Computed values

Crystal, Functional, Remark, Distance to the nearest Si atom (at the easiest hop's saddle) [Å], Height above the clean surface's outermost atom (at the easiest hop's saddle) [Å], Bader charge (at the easiest hop's saddle) [e], Magnitude of its Hirshfeld spin moment (at the easiest hop's saddle) [μB]
"isolated Pb atom on pristine Pnma-NiSi(010) (b < a, c)", r2SCAN+rVV10, "the thin slab distorts; the surface is metastable, as it has a lower form", 2.68, 1.99, 0.37, 0.00